First-principles data

* ordered In$_{0.5}$Ga$_{0.5}$Te [I4/mcm, No. 140], at 4 GPa, started as P4/ncc: LDA enthalpy relative to the I222 structure -51.86 meV/atom